| crystal | symmetry | case | method | remark | principal ¹⁷O hyperfine value (smallest in size) [MHz] | principal ¹⁷O hyperfine value (middle in size) [MHz] | principal ¹⁷O hyperfine value (largest in size) [MHz] | core-polarization part of the isotropic ¹⁷O hyperfine coupling [MHz] |
|---|---|---|---|---|---|---|---|---|
| quartz (silicon(IV) oxide) | P3_221 | P dopant on a Si site paired with interstitial H (P_Si–H_i), charge +1, spin 1/2, about C1 symmetry, nucleus: O with 1 P at 1.55 Å and 1 Si at 1.69 Å, 1.55 Å from the atom with the most spin | DFT-HSE06 | this charge is never the stable one | -0.26 | -1.37 | -62.1 | 16.2 |